DFT results

PBEsol run on Pt₆Pd₂Si (Immm) (remark: doubtful: the cell and its end members may not have kept one structure) finished: ΔE_mix vs. I4/mmm Pd₈Si and I4/mmm Pt₈Si = 2.895 meV/atom
SOGGA run on Pt₄Pd₄Si (Cm) (remark: doubtful: the cell and its end members may not have kept one structure) finished: ΔE_mix vs. I4/mmm Pd₈Si and I4/mmm Pt₈Si = -18.26 meV/atom